Computed values

We ran B3LYP-D4/C-PCM with no outer waters on Ru(C2H4NO2)(H2O)4⁺ (aq) (octahedral, singlet, ligand bound by 1 amine N and 1 carboxyl O; ligand, in any protonation state: glycinate) and found that its Ru–O(carboxyl) bond length is 2.077 angstrom, its d(Ru–N_amine) is 2.088 angstrom, its shortest Ru–O(aqua) bond length is 2.144 angstrom and its longest Ru–OH2 bond length is 2.192 angstrom. We ran B3LYP-D4/C-PCM with no outer waters on aqueous [Ru(C2H3O2)(OH)(H2O)4]⁺ (octahedral, doublet, ligand bound by 1 carboxyl O; ligand, in any protonation state: acetate) (remark: a structure keeps a stray imaginary mode) and found that its Ru–O(carboxyl) bond length is 2.014 angstrom, its Ru–OH bond length is 1.921 angstrom, its shortest Ru–O(aqua) bond length is 2.096 angstrom and its longest Ru–OH2 bond length is 2.136 angstrom.